First-principles data

cyclo[C(CO)CHCHCHCH] adsorbed on Rh(211) by detailed balance with unit sticking on RPBE//rev-vdW-DF2 (remark: the same calculation in rev-vdW-DF2 missed its lab check on binding energies) → common logarithm of the desorption rate coefficient k_des in s⁻¹ at 200 °C -1.8, common logarithm of the desorption rate coefficient k_des in s⁻¹ at 300 °C 1.9, common logarithm of the desorption rate coefficient k_des in s⁻¹ at 400 °C 4.4
amorphous SiO2 surface carrying 4.1 × 10¹⁴ OH/cm², gain peak (mostly the wag of CH2 bonded to C and Si) in the infrared difference spectrum (after less before, reacting groups only, field normal to the surface, 20 cm-1 line width) of the step O-H* + Si(nPr)(OMe)3 → O-Si(nPr)(OMe)2* + MeOH, 1.5 nm² per periodic cell by r2SCAN+rVV10 (remark: not checked against measurements; one small patch, and a learned potential made the glass; the product may have lower forms) → gain in integrated IR intensity per cell, taken as that of one line of matching height 28 km/mol
reaction CoBr2⁺(g) → CoBr⁺(g) + Br(g) by ωB97M-V//ωB97X-D3(BJ) (remark: not checked against measurements; a ground state's spin is unsure) → dissociation energy (T = 0 K) 1.63 eV
4H-SiC, V_C–V_Si, 4H polytype, charge +1, spin 3/2, on the hexagonal site of C and the hexagonal site of Si, about C3v symmetry, nucleus: Si with 4 C at 1.84 to 1.90 Å, 1.84 Å from the atom with the most spin, mean of 6 alike by r2SCAN on HSE06 geometries (remark: a state with opposed spins is lower; not HSE06's ground state; the isotropic part lacks core polarization) → ²⁹Si isotropic hf coupling (Axx + Ayy + Azz)/3 10.9 MHz, axial component b of the ²⁹Si hyperfine tensor (A∥ = a + 2b) 0.18 MHz
AlH2Br on Al-terminated Al3Ta(110) by rev-vdW-DF2 (remark: this method missed its lab check) → adsorption energy E_ads (negative = bound) -2.18 eV, E_f [reference phases: Al(s), HBr(g), H2(g)] -2.35 eV
decomposition of surface-bound SiCl4 to surface-bound SiCl3 and chlorine adatom on Ir(111) by RPBE//rev-vdW-DF2 (remark: the saddle is mainly another motion than the bond's breaking; the reactant is unbound in this method, so this means little) → forward barrier Ea,fwd, referenced to the adsorbed reactant 1.06 eV
aqueous Si-Ge scission with F⁻ as the etching species (Si(GeH3)3-GeH3 cluster for SiGe), 3 additional explicit water molecules, 1 M etchant, associative mechanism by ωB97M-V/SMD//B3LYP-D4 (remark: this method missed its lab check; ωB97M-V's barriers for Ge and SiGe are far above those from measured etch rates) → ΔG‡ at 25 °C (maximum rise in G from the reactants or any prior minimum) 104.7 kJ mol⁻¹, log10 of the per-bond transition state theory rate in s⁻¹ at 25 °C in 1 M etchant -5.5, per-bond log_10(k_TST/L mol⁻¹ s⁻¹) at 25 °C in the dilute limit -5.5
short-circuited Mo(110)/wurtzite AlN(0001)/Mo(110) capacitor, 10-cation-layer monodomain film, abrupt interfaces, body-centered cubic molybdenum strained to match by LDA on r2SCAN+rVV10 geometries (remark: the same calculation in r2SCAN+rVV10 missed its lab check; includes any change in the interface's bonding) → change in electron Schottky barrier height on polarization reversal (P away from minus toward the electrode) -0.59 eV
Si-I, Ga_Si–V_Si, N↑ − N↓ equivalent to 1 μB at q = 0 and 2 μB at q = -1 by DD-r2SCAN (remark: the spin is unsure; such values missed their lab check) → Franck–Condon relaxation energy in charge state 0 after a vertical transition from charge state -1 0.14 eV, HR factor, q = 0, starting at the q = -1 geometry 11, 1D effective phonon energy ħΩ, charge 0, 0/-1 CCD 12 meV, Franck–Condon relaxation energy in charge state -1 after a vertical transition from charge state 0 0.18 eV, HR factor, q = -1, starting at the q = 0 geometry 12, 1D effective phonon energy ħΩ, charge -1, 0/-1 CCD 15 meV
V_O–2Cl complex near the a-SiO2/a-InGaZnO4 interface in model 2, 1.2 Å from interface 1 on the amorphous InGaZnO4 side by r2SCAN (remark: one site in one model; a metastable level in HSE06; includes a wider rearrangement of the stack; the same calculation in HSE06 missed its lab check) → +2/+1 trap level above the valence band edge of amorphous InGaZnO4 1.06 eV
solution-phase reaction Br2 + Ga(OH)2(SbH2)(H2O) → SbH2Br + GaBr(OH)2(H2O) (solvent: water), undissociated species, c = 1 mol/L, pure H2O as implicit solvent only by PBE0-D3(BJ)/SMD//B3LYP-D4 (remark: checked against only a few measurements) → ΔG of reaction (25 °C) -253.4 kJ mol⁻¹
bixbyite In2O3 in Ia-3, RTA solution of the Boltzmann transport equation at 300 K by r2SCAN + Boltzmann transport (3- and 4-phonon and isotope scattering) → phonon MFP at 10% thermal conductivity accumulation 8.0 nm, phonon MFP at 50% thermal conductivity accumulation 130 nm, phonon MFP at 90% thermal conductivity accumulation 570 nm
decomposition of adsorbed Al(CH3)I to adsorbed AlI and adsorbed CH3 on the Mo(110) surface by rev-vdW-DF2 (remark: this method puts whole depositions too far uphill; an adsorbate has partly split; a pose with a barely broken bond is lower) → reaction energy with each species adsorbed separately 0.05 eV
bare Cu(111) slab, reaction Ta(NMe2)5 → C10H29N5Ta* + H* (by C-H scission; Ta(NMe2)5 = pentakis(dimethylamido)tantalum) at a full inhibitor layer of acetic acid (bound by AcOH → C2H3O2* + ½ H2; 6.7 per nm²), less one molecule per cell,, in-plane cell area 1.48 nm² by r2SCAN+rVV10 (remark: the inhibitors move aside, over an unknown barrier) → r‡(C–H) for the reacting atoms 1.80 angstrom, r‡(H–Cu) for the reacting atoms 2.73 angstrom, r‡(C–Cu) for the reacting atoms 3.04 angstrom
transition state of the gas-phase ligand exchange Mo(CH2CHCH2)Cp(CO)2 + AlH3 → MoHCp(CO)2 + AlH2(CH2CHCH2), step 1 of the 2-step path with 2S+1 = 1 by ωB97X-D3(BJ) → length of the Mo–C bond that is cleaved in the reaction 2.35 angstrom, Mo-C Mayer bond order (bond broken by the reaction) 1.38, length of the Al–H bond that is cleaved in the reaction 1.61 angstrom, Al-H Mayer bond order (bond broken by the reaction) 0.69, Mo–H distance (bond formed in the reaction) 2.31 angstrom, Mayer bond order of the new Mo–H bond made by the reaction 0.21
CoCp(CO)2 adsorbed on fluorinated α-Al2O3(0001), with 15.3 bridging F per nm², 0.73 intact molecules per nm² by r2SCAN+rVV10 → adsorbate charge state from Bader charge analysis (net charge, electron gain negative) 0.03 e, adsorption-induced vacuum level shift -0.29 eV
TiN(111) surface with a full O monolayer at bulk-continuation N sites, one in three O present as O-H, MoO2Cl2 adsorbed, in-plane cell area 0.93 nm² by rev-vdW-DF2//r2SCAN+rVV10 (remark: not checked against measurements; crowded by its periodic images; the adsorbed molecule is an ion) → energy of molecular adsorption, with negative values meaning bound -0.96 eV
wurtzite Al0.83Sc0.17N with Gd on 8.33% of the cation sites, stress-free, one quasi-random Al36Sc8Gd4N48 cell by r2SCAN+rVV10 (remark: this method missed its lab check) → squared thickness-mode coupling factor k_t² 13.7 %
Al(N(CH3)2)3F adsorbed on Al-terminated RuAl(100) by RPBE//rev-vdW-DF2 (remark: the same calculation in rev-vdW-DF2 missed its lab check) → formation energy E_f with respect to solid aluminum and gaseous CH4, NH3, HF and H2 3.51 eV
180° domain wall on the (10-10) plane in wurtzite AlP, zigzag polarity-inversion boundary (IDB*), -3% strain along both axes perpendicular to the polar axis by r2SCAN+rVV10 (remark: this method missed its lab check) → expansion across the domain wall 5 pm
junction of two bcc W(110) electrodes separated by S at 3.5 atoms per nm², bottom-to-top order, close-packed directions parallel by r2SCAN (remark: an idealized interface) → ⟨q_Bader⟩ of interlayer S -1.07 e, minimum S-W distance 2.33 angstrom
an isolated pair of neutral Si and Pd atoms, lowest electronic state found, relative to the separate atoms by scalar-relativistic Hartree-Fock (remark: not checked against measurements) → pair potential V(r) at r = 1.1 Å 61.10 eV, pair potential V(r) at r = 1.2 Å 37.19 eV, pair potential V(r) at r = 1.3 Å 22.61 eV, pair potential V(r) at r = 1.4 Å 13.59 eV, pair potential V(r) at r = 1.5 Å 7.941 eV, pair potential V(r) at r = 1.6 Å 4.372 eV
fcc Cu(111) / Ti-terminated Mn5Si3-type Ti5Si3(10-10) junction, stack given from the bottom upwards, 20:3 matched surface cells, coherency strain up to 1.8%, azimuthal misorientation 3° between successive crystals' close-packed rows by PBEsol (remark: the same calculation in r2SCAN missed its lab check; an idealized interface) → work of adhesion between the lower Cu and the upper Ti5Si3 3.33 J m⁻²
amorphous InGaZnO4 of low density (4.75 g/cm³), O atom (bonded to 2 Ga and 1 Zn; 3.53 Å from the defect) at an O vacancy (charge +2; the missing O was bonded to 1 In and 2 Ga; nearest metals In at 2.0 Å, Ga at 2.7 Å, Ga at 3.0 Å, Ga at 3.2 Å and Ga at 3.7 Å) by HSE06 on r2SCAN geometries (remark: such values missed their lab check; a learned potential made the glass; includes a lasting rearrangement of the glass) → ¹⁷O quadrupole coupling constant (C_Q) 4.24 MHz
an isolated pair of neutral Fe and Rh atoms, lowest electronic state found, spin-unrestricted by scalar-relativistic MP2 (remark: less sure, as one determinant describes the pair poorly; unlike r2SCAN's) → Nα − Nβ at R = 1.5 Å 1
S in hcp Ru at the symmetric tilt grain boundary with boundary plane (11-24) and rotation axis [1-100], replacing the most tightly squeezed ruthenium atom, one solute atom for every 0.65 nm² by r2SCAN (remark: this method missed its lab check) → solute binding energy relative to a substitutional site in bulk Ru, negative if bound -0.63 eV
H-free amorphous silicon oxycarbide with 9 at.% C (Si42C10O64 model), reaction Si-O + H2 → Si-H + H-O of one molecule with one Si-O bond, in the product state after cleavage of one typical Si–O bond (length 1.61 Å, Si–O–Si angle 129°, Si center bound to 4 O, departing O to 2 Si) by r2SCAN+rVV10 (remark: the glass is a bond-switching model; the attacked bond doesn't fully break) → net Bader charge of the silicon atom under attack 3.15 e, QTAIM charge of the leaving O atom -1.52 e, atoms-in-molecules (AIM) net charge of the molecule's attacking hydrogen -0.66 e, q_Bader(transferred H) 0.69 e
amorphous In-Zn-O with In:Zn = 1:3, O atom (bonded to 3 Zn; to 5 Zn without the defect; 2.96 Å from the defect) at interstitial H (charge +1; as a hydroxyl; nearest metals Zn at 2.4 Å, Zn at 2.5 Å, Zn at 2.6 Å, In at 2.7 Å and Zn at 2.8 Å) by LAK on r2SCAN geometries (remark: such values missed their lab check; a learned potential made the glass; includes a lasting rearrangement of the glass) → ¹⁷O quadrupole coupling constant (C_Q) -4.38 MHz
gaseous GeF4(SMe2) by PBE0-D3(BJ) → electric dipole moment 6.29 D, HOMO energy level -8.34 eV, calculated HOMO-LUMO separation 7.08 eV, zero-point vibrational energy (ZPVE) 229.8 kJ mol⁻¹, S°_298 440 J/(mol K), wavenumber of the strongest IR-active mode in the harmonic approximation 721 cm⁻¹
CuAu-I ordered InGaAs2, C_As defect, In and Ga in alternate (001) planes (the real alloy is mostly random), charge -1, atom: As with 2 Ga at 2.50 to 2.57 Å and 2 In at 2.62 Å, 4.0 Å from the defect by r2SCAN ΔSCF (remark: such values missed their lab check; one k-point can split like atoms by about 0.3 eV) → As 3d core-level shift relative to the perfect crystal -0.29 eV, initial-state contribution to the As 3d core-level shift relative to the perfect crystal -0.27 eV, final-state relaxation contribution to the As 3d BE shift from the perfect-lattice value -0.02 eV
adsorbed Mo(OH)Cl2 on β-phase Mo2N(001) with a mixed Mo–N termination by RPBE//rev-vdW-DF2 (remark: the same calculation in rev-vdW-DF2 missed its lab check; some starts fell apart, so it may be short-lived) → formation energy (reference phases: Mo(s), HCl(g), H2O(g), H2(g)) -2.48 eV
MnP-type RhSi(010) with one adsorbed C atom per cell, 142 Å² surface cell by r2SCAN + Boltzmann transport (remark: this method missed its lab check on pure metals) → surface diffuseness 1 − p (0 = fully specular) 0.881, resistivity increase due to surface scattering times film thickness, per surface, for thick films, averaged over the direction of current flow 175.54 μΩ cm nm, surface-scattering contribution to the resistivity–thickness product per surface, thick-film limit, current along [100] 298.71 μΩ cm nm, surface-scattering contribution to the resistivity–thickness product per surface, thick-film limit, current along [001] 52.99 μΩ cm nm, effective diffuse-scattering area per defect 21.3 Å², resistivity-thickness product increment from surface defects, per unit areal density (1 nm⁻²), referenced to the clean surface 42.38 μΩ cm nm